With HISS, we obtain for a sheet of Sn3Se3S (P21/m) (2 layers) a CBM depth below vacuum of 4.52 eV. Calculations on the (11-20) surface of Zr3NbC2N2 (P-6m2) (4.8 Å film) with r2SCAN+D3(BJ) yield a N(E) within ~0.2 eV of EF of 0.655 states/eV per atom.